Q: What does DFT-LDA give for an Ag_Ni center in hexagonal Ni3In (dopant: Ag, 5.56%) (remark: doubtful)?
A: The net spin magnetisation per cell is 0.021 μB.

Q: What does TM give for a F_C center (site 6 of 6) in C3 Si2 (space group Cm) (site fraction 1/30)?
A: The net spin magnetisation per cell is 1 μB and the largest local spin magnetic moment μ_spin is 0.340 μB.

Q: What does vdW-DF-cx give for a Si_Sb center in Ca1 Sb1 Sr1 (space group I4/mmm) (site fraction 1/10)?
A: The net spin magnetisation per cell is 1 μB and the largest local spin magnetic moment μ_spin is 0.025 μB.

Q: What does r2SCAN meta-GGA give for a neutral Co_Ni center (site 2 of 3) in Co1 Ni2 Pt3 (space group C2/m) (36-atom simulation cell)?
A: The net spin magnetisation per cell is 31.84 μB and the largest local spin magnetic moment μ_spin is 2.224 μB.

Task: estimate the r2SCAN meta-GGA result for Li substituting for Zn (site 4 of 6) in Zn6S3Se2Te (space group P3m1) (1 in 18) (remark: doubtful).
Answer: net spin magnetisation per cell 0.250 μB and largest local spin magnetic moment μ_spin 0.069 μB

Q: What does BLYP give for a Ta_W center (site 1 of 2) in tristrontium tungstate (space group R-3) (site fraction 1/4)?
A: The net spin magnetisation per cell is 1 μB and the largest local spin magnetic moment μ_spin is 0.098 μB.

Q: What does DFT (PBEsol) give for a N_O center in palladium(II) oxychloride (space group I4_1/amd) (dopant: N, 12.5%) (remark: doubtful: the moment doesn't fit the electron count, so bands are partly filled on this k-mesh)?
A: The net spin magnetisation per cell is 0.816 μB and the largest local spin magnetic moment μ_spin is 0.073 μB.

Task: estimate the MS1 result for Br substituting for Se (site 2 of 2) in Pb8S3Se4Te (space group P4/mmm) (1 in 8) (remark: doubtful).
Answer: net spin magnetisation per cell 0.276 μB and largest local spin magnetic moment μ_spin 0.036 μB

Q: What does DFT (PBEsol) give for Ir substituting for Pt in TiMnPtAl (space group F-43m) (1 in 8) (remark: doubtful: the moment doesn't fit the electron count, so bands are partly filled on this k-mesh)?
A: The net spin magnetisation per cell is 0.778 μB and the largest local spin magnetic moment μ_spin is 0.163 μB.

Task: estimate the mBJ result for an Au_In center in delafossite copper indium oxide (space group R-3m) (site fraction 1/7).
Answer: net spin magnetisation per cell 2 μB and largest local spin magnetic moment μ_spin 0.710 μB

Q: What does DFT (PBEsol) give for a neutral Ga vacancy (site 1 of 2) in InGaN2 (space group Amm2) (32-atom cell) (remark: doubtful: the moment doesn't fit the electron count, so bands are partly filled on this k-mesh)?
A: The net spin magnetisation per cell is 2.874 μB and the largest local spin magnetic moment μ_spin is 0.496 μB.

Q: What does r2SCAN meta-GGA give for As substituting for O (next to 1 Ga and 1 Ta) in Ba4GaTaO8 (space group Cmmm) (1 in 24)?
A: The net spin magnetisation per cell is 1 μB and the largest local spin magnetic moment μ_spin is 0.360 μB.